First-principles data

Task: estimate the HSE06 result for Co3Ag (P-6m2).
Answer: net spin moment 1.43 Bohr magnetons per atom

Q: What does r2SCAN give for the (10-11) surface plane of CoPt2Cu2 (#166) (9.2 Å film)?
A: The net spin moment is 0.52 Bohr magnetons per atom.

Q: What does PBEsol give for the (100) surface plane of NpAsS (#129) (5.7 Å film)?
A: The net spin moment is 1.11 Bohr magnetons per atom.

Q: What does r2SCAN+D3(BJ) give for a sheet of HoSI (#59) (1 layer)?
A: The net spin moment is 1.33 Bohr magnetons per atom.

Q: What does r2SCAN give for the (001) surface plane of Co2PdNi6 (#12) (14.2 Å film)?
A: The net spin moment is 0.95 Bohr magnetons per atom.

Q: What does r2SCAN give for the (110) surface plane of IrNi5 (#12) (12.8 Å film)?
A: The net spin moment is 0.82 Bohr magnetons per atom.

Task: estimate the r2SCAN result for Mn2Ni10AlGa3 (#38).
Answer: net spin moment 0.64 Bohr magnetons per atom

Q: What does rVV10 give for CuRuBr6 (#12)?
A: The net spin moment is 0.13 Bohr magnetons per atom.

Q: What does N12 give for the (11-20) surface plane of delafossite SmCuO2 (3.6 Å film)?
A: The net spin moment is 1.25 Bohr magnetons per atom.

Q: What does HSE06 give for the (110) surface plane of MnCu3Al4 (#123) (4.1 Å film)?
A: The net spin moment is 0.53 Bohr magnetons per atom.

Task: estimate the r2SCAN result for the (101) surface plane of Ru4FeIr4 (#139) (10.2 Å film).
Answer: net spin moment 0.37 Bohr magnetons per atom

Q: What does PBEsol+SOC give for Rh6NiAl5 (Cmmm)?
A: The net spin moment is 0.07 Bohr magnetons per atom.

Q: What does HSE06 give for the (010) surface of Fe5Ni (C2/m) (7.3 Å film) (remark: not the ground state)?
A: The net spin moment is 2.64 Bohr magnetons per atom.

Q: What does PBEsol give for Fe4Pd4Ni5 (I4/m)?
A: The net spin moment is 1.24 Bohr magnetons per atom.

Q: What does BLYP give for KRhF6 (#166)?
A: The net spin moment is 0.25 Bohr magnetons per atom.

Task: estimate the PBEsol result for the (111) surface plane of beta-cobalt (10.0 Å film).
Answer: net spin moment 1.65 Bohr magnetons per atom

Q: What does HSE03 give for VSn4Se10 (#12)?
A: The net spin moment is 0.07 Bohr magnetons per atom.

Q: What does mBEEF give for GdCr2Si2 (#139)?
A: The net spin moment is 2.58 Bohr magnetons per atom.

Task: estimate the HSE06 result for the (110) surface of FePd2Au (P4/mmm) (3.9 Å film) (remark: doubtful: the run may have ended in a false, metastable or unconverged electronic or spin state).
Answer: net spin moment 1.00 Bohr magnetons per atom

Task: estimate the HSE06 result for the (11-20) surface of Cr2GaC (R-3m) (4.3 Å film).
Answer: net spin moment 1.25 Bohr magnetons per atom

Task: estimate the HSE06 result for the (010) surface of TaCo6Al5 (Cmmm) (6.1 Å film).
Answer: net spin moment 0.50 Bohr magnetons per atom

Task: estimate the PBEsol result for the (110) surface plane of TiVRuSn (#216) (4.4 Å film).
Answer: net spin moment 0.47 Bohr magnetons per atom

Task: estimate the HSE06+D3 result for a sheet of copper germanate (CuGeO3) (#12) (2 layers) (remark: not the ground state).
Answer: net spin moment 0.20 Bohr magnetons per atom

Task: estimate the vdW-DF-cx result for a sheet of FeWO4Cl (P4/nmm) (2 layers) (remark: not the ground state).
Answer: net spin moment 0.71 Bohr magnetons per atom

Q: What does HISS give for V2TiO5 (#63)?
A: The net spin moment is 0.50 Bohr magnetons per atom.

Q: What does HSE06 give for the (11-20) surface plane of Cr4GeC2As (#187) (5.9 Å film)?
A: The net spin moment is 1.34 Bohr magnetons per atom.

Q: What does r2SCAN give for a (100) film of Mn2AlSi (about 8 Å thick (on the ordered crystal's own axes), with In for the outermost Al)?
A: The net spin moment is 1.45 Bohr magnetons per atom.

Task: estimate the r2SCAN result for the (11-20) surface plane of NaCrSe2 (#160) (7.4 Å film).
Answer: net spin moment 0.75 Bohr magnetons per atom

Q: What does r2SCAN+rVV10 give for PdCrO4 (#109)?
A: The net spin moment is 0.33 Bohr magnetons per atom.

Task: estimate the HSE06 result for a sheet of TlCrO2Cl2 (#25) (1 layer).
Answer: net spin moment 0.50 Bohr magnetons per atom

Q: What does LDA give for CaMn2Sb2 (#164) (remark: not the ground state)?
A: The net spin moment is 1.18 Bohr magnetons per atom.

Q: What does PBEsol give for MnRhCoSi (#216)?
A: The net spin moment is 1.25 Bohr magnetons per atom.